Simulation summary

Co2 Cr1 Ni2 in C2/m, monoclinic by PBEsol (remark: doubtful) -> mixing energy relative to CrCo<sub>4</sub> and CrNi<sub>4</sub> in the I4/m structure 12.94 meV per atom, ν (Hill average) 0.273, longitudinal acoustic velocity (polycrystalline average) 6.682 km s⁻¹, transverse sound velocity v<sub>t</sub> of the polycrystalline aggregate 3.733 km s⁻¹, Debye temperature from elastic constants 566.8 K